First-principles data

crystal, theory, remark, transition state energy on oxide with the additive [eV]
HF in the presence of O=C(O)C(F)F at 15000 Pa and 270 °C, B3LYP-D3(BJ), "the pressure is the additive's, beside 1,000 Pa of HF", 0.24